Calculated properties

Q: What does PBEsol give for a (11-20) slab of hexagonal LiMg7 intermetallic (P-6m2) (7.9 Å thick) (remark: doubtful)?
A: The DOS within ~0.2 eV of EF is 0.460 states/eV per atom.

Task: estimate the r2SCAN result for a cubic Al(111) slab (Fm-3m) (21.0 Å thick).
Answer: DOS within ~0.2 eV of EF 0.344 states/eV per atom

Q: What does LDA give for TiB (Pnma)?
A: The DOS within ~0.2 eV of EF is 0.509 states/eV per atom.

Q: What does BLYP give for Hf4AuZn (C2/m)?
A: The DOS within ~0.2 eV of EF is 0.621 states/eV per atom.

Q: What does LDA give for a (001) slab of orthorhombic NaHg intermetallic (Cmcm) (5.4 Å thick)?
A: The DOS within ~0.2 eV of EF is 0.413 states/eV per atom.

Q: What does PW91 give for a (101)-oriented film of MnFe intermetallic (~8 Å thick ({111} of the parent cubic lattice), outermost Mn replaced by Pt) (remark: doubtful: the cells may be in different spin or electronic states, so their differences needn't come from the stated change)?
A: The DOS within ~0.2 eV of EF is 1.159 states/eV per atom.

Q: What does vdW-DF-C09 give for the (001) surface of rock-salt TiN (Fm-3m) (18.9 Å film)?
A: The DOS within ~0.2 eV of EF is 0.393 states/eV per atom.

Task: estimate the r2SCAN result for tetragonal lead strontium niobium oxide (PbSrNb2O6) (I-42m).
Answer: DOS within ~0.2 eV of EF 0.329 states/eV per atom

Q: What does r2SCAN give for a (100) slab of orthorhombic zirconium titanium oxide (ZrTi2O) (Cmmm) (7.0 Å thick)?
A: The DOS within ~0.2 eV of EF is 1.070 states/eV per atom.

Q: What does r2SCAN give for a (100) slab of tetragonal thorium copper germanide (ThCu2Ge2) (I4/mmm) (6.2 Å thick) (remark: doubtful)?
A: The DOS within ~0.2 eV of EF is 0.597 states/eV per atom.

Task: estimate the PBE result for a (100) slab of tetragonal barium nickel sulfide (BaNiS2) (P4/nmm) (4.3 Å thick) (remark: doubtful).
Answer: DOS within ~0.2 eV of EF 1.046 states/eV per atom

Q: What does PBE give for orthorhombic FeCo2Pt intermetallic (Pmmm)?
A: The DOS within ~0.2 eV of EF is 0.938 states/eV per atom, the mean Fermi velocity ⟨vF⟩ is 3.049 10⁵ m/s, the DOS spin polarization near EF is -62.65 % and the largest on-site spin moment is 2.671 μ_B.

Task: estimate the PBE result for the (001) surface of B20 NiSi (P213) (6.7 Å film) (remark: doubtful: the average over energy may be far from the value at the Fermi level itself, and can even change the other way).
Answer: DOS within ~0.2 eV of EF 0.374 states/eV per atom

Q: What does PW91 give for a (100)-oriented film of Fe2Co5 intermetallic (~8 Å thick ({310} of the parent cubic lattice), outermost Fe replaced by Ru)?
A: The DOS within ~0.2 eV of EF is 1.446 states/eV per atom, the DOS spin polarization near EF is -39.68 % and the largest on-site spin moment is 2.570 μ_B.

Q: What does LDA give for Ti2Ag (I4/mmm)?
A: The DOS within ~0.2 eV of EF is 0.737 states/eV per atom and the mean Fermi velocity ⟨vF⟩ is 3.303 10⁵ m/s.

Task: estimate the LDA (VWN) result for cubic VAg3 intermetallic (Pm-3m).
Answer: DOS within ~0.2 eV of EF 0.760 states/eV per atom, mean Fermi velocity ⟨vF⟩ 3.259 10⁵ m/s, DOS spin polarization near EF 35.06 % and largest on-site spin moment 2.636 μ_B

Task: estimate the r2SCAN result for the (11-20) surface of NiCu2Al (R-3m) (3.9 Å film).
Answer: DOS within ~0.2 eV of EF 0.783 states/eV per atom

Q: What does PBEsol give for a cubic V(110) slab (Im-3m) (8.4 Å thick)?
A: The DOS within ~0.2 eV of EF is 1.581 states/eV per atom.

Q: What does PBE give for a tetragonal ordered Ba0.8Sr0.2(100) slab (I4/m) (10.8 Å thick)?
A: The DOS within ~0.2 eV of EF is 0.861 states/eV per atom.

Q: What does PBEsol give for a (0001)-oriented film of Au2Ag intermetallic (~14 Å thick ({111} of the parent cubic lattice), outermost Au replaced by Pd)?
A: The DOS within ~0.2 eV of EF is 0.458 states/eV per atom.

Q: What does PBEsol give for a (111)-oriented film of cobalt silicide (CoSi2) (≈12 Å thick, Si → V substitution at the outermost Si sites)?
A: The DOS within ~0.2 eV of EF is 0.415 states/eV per atom and the DOS spin polarization near EF is 10.71 %.

Q: What does r2SCAN give for a (010) slab of orthorhombic lanthanum nickel carbide (LaNiC2) (Amm2) (9.1 Å thick)?
A: The DOS within ~0.2 eV of EF is 0.456 states/eV per atom.

Q: What does LDA give for orthorhombic iridium nickel germanide (IrNiGe2) (Pmn2_1)?
A: The DOS within ~0.2 eV of EF is 0.200 states/eV per atom.

Q: What does PBE give for a hexagonal close-packed Tc(10-10) slab (11.8 Å thick)?
A: The DOS within ~0.2 eV of EF is 0.950 states/eV per atom.